Calculations on AlAu6Ba12 (Im-3, #204) with r²SCAN yield a minimum Au–Au interatomic distance of 2.92 Å, a shortest Ba–Au bond length of 3.23 Å and a shortest Ba–Al bond length of 4.05 Å. With HSE06, we obtain for Mo6PaS8 (R-3, #148) a calculated direct band gap of 1.61 eV. With r²SCAN, we obtain for AlTi4Si7 (I-4m2, #119) an E_f of -0.56 eV/atom. Calculations on InSiTe3 (P-31m, #162) with HSE06 yield a calculated direct band gap of 1.26 eV, a calculated electronic band gap Eg with SOC included of 0.81 eV and a calculated smallest direct gap including spin–orbit coupling (SOC) of 1.19 eV. With r²SCAN, we obtain for Ba2Pd2Zn15 (R-3m) a Re(ε) at 633 nm of -12 and an optical dielectric constant (imaginary part, 633 nm) of 21. With r²SCAN, we obtain for Au4SnSb (C2/m) a D(EF) with spin-orbit interaction of 0.38 per eV per atom. Calculations on CoCaCl4 (Cmcm, #63) with r2SCAN+U+rVV10 yield a mh* along a of 2.7 m_e and a hole effective mass along [001] of 4.8 m_e. Calculations on Cu2PdNi (P4/mmm, #123) with r²SCAN yield a density of states at the Fermi level of 0.58 per eV per atom. With r²SCAN, we obtain for MoPaAcO6 (Pc, #7) a volume of 13.3 A^3/atom. Calculations on Fe9Mo2Sc (R-3m, #166) with r²SCAN yield a single-crystal elastic constant C11 of 302 GPa, a single-crystal elastic constant C12 of 105 GPa, a single-crystal elastic constant C13 of 94.8 GPa, a single-crystal elastic constant C33 of 307 GPa, a single-crystal elastic constant C44 of 82.7 GPa and a single-crystal elastic constant C14 of 6.7 GPa. With r²SCAN, we obtain for AlCu7 (Fm-3m, #225) a free-carrier plasma energy without interband screening of 7.91 eV, an energy of the lowest plasmon mode of 11.21 eV, a plasmonic FOM (−Re ε/Im ε) at 633 nm of 1.8, a solar absorptance of an opaque sample of 21 %, a visible light transmittance of a 10 nm film of 41 % and an avg. Im ε_inter for λ from 800 to 2500 nm of 24. With r²SCAN, we obtain for Ti3Cu2Ga4 (C2/m) a number of electrons in occupied 4p states per Ga atom of 2.6 and an occupied Ga 4p band centre relative to EF of -3.40 eV. Calculations on ZnNb5 (P4/mmm, #123) with r²SCAN yield a perceptual lightness L* of 83, an a* (CIELAB colour) of 0.00, a CIELAB b* of 5 and a chroma (C*ab) of 5. Calculations on SrGe3Cl8 (Cm, #8) with r2SCAN+rVV10 yield an effective mass of holes in the b direction of 0.22 m_e and a hole effective mass along [001] of 2.7 m_e. With r2SCAN+U, we obtain for Nb3TiO6 (R-3, #148) an average volume of titanium atoms by Bader partitioning of 7.1 Å3, an average volume of niobium atoms by Bader partitioning of 12.1 Å3 and an average volume of oxygen atoms by Bader partitioning of 13.9 Å3. Calculations on CuYFr2Br6 (Fm-3m, #225) with r2SCAN+rVV10 yield a volume of 32.6 A^3/atom.